Simulation summary

compound, space group, system, functional, remark, computed energy band gap [eV], experiment
tetragonal thallium silver selenide (TlAgSe), P4/nmm, in the unit cell of KAgSe, DFT-HSE06, -, 0.9, -
rhombohedral Al3 As1 In4 N6, R3m, -, HSE12, -, 0.0, -
tetragonal As1 Fe2 P1 Sr1, I4mm, -, TPSS, -, 0.0, -
rhombohedral Zr-Cr-Fe compound Zr2CrFe3, R-3m, -, DFT-HSE06, not the ground state, 0.0, -
hexagonal Ba1 Br1 H1 O1, P63mc, in the unit cell of SrHOBr, MS2, -, 5.3, -
hcp Fe, P63/mmc, under +0.75% shear between [0001] and [1-100], revTPSS, -, 0.0, "unstrained Fe (phase not stated): band gap = 0 eV (a metal, no gap)"
orthorhombic Ag2 Ca1 Ni2 Si4 Sr1, C222, -, DFT-HSE06, -, 0.0, -
tetragonal magnesium zinc tungsten nitride (MgZn2WN4), I-42m, -, M11, -, 8.8, -
rhombohedral Be1 Cd3 S3 Te1, R3m, in the unit cell of BeHg3TeS3, r2SCAN+D4, -, 1.5, -
tetragonal Al3 B1 P4, P-4m2, in the unit cell of Ga3BP4, DFT-r2SCAN, -, 1.2, -
rhombohedral silver tantalum oxide (AgTaO3), R-3c, -, DFT-HSE06, -, 3.4, -
rhombohedral Cd3 Hg1 S2 Se2, R3m, -, DFT-HSE06, -, 0.0, -